First-principles data

We ran r2SCAN on Ba3MgSi2O8 [P-3] and found that its highest polar longitudinal optical phonon frequency is 1044 cm^-1.